Simulation summary

PaNi2 in Fd-3m, #227 was studied in PET-OMat, Reuss's bound at 300 K, on a structure that the potential relaxed and DFT didn't, where its Reuss bulk modulus at 300 K from a machine-learning interatomic potential equals 144.4 GPa.

Within HSE06 with spin-orbit coupling, GaGeSe in P-3m1, #164 is found to have an offset of the lowest direct bandgap above the fundamental bandgap (HSE06 hybrid functional with spin–orbit interaction) of 0.00 eV and a HSE06 band gap reduction due to spin-orbit coupling of 0.11 eV.

Within r2SCAN+rVV10, ScI3Cl2 in C2/c, #15 is found to have a magnetization M of 0.00 Bohr magnetons per atom.

KIrS2 in R-3m, #166 was studied in r2SCAN+rVV10, where its calculated direct gap E_g^dir equals 1.66 eV.